DFT results

According to AM05, potassium metagallate (P6₃/mmc, No. 194) (remark: doubtful) has a harmonic mean of the directional hole effective masses of 1.520 m_0.
At the DFT (r2SCAN) level, CaBa₃S₄ (P4/mmm, No. 123) (remark: doubtful) shows a harmonic mean of the directional hole effective masses of 0.632 m_0.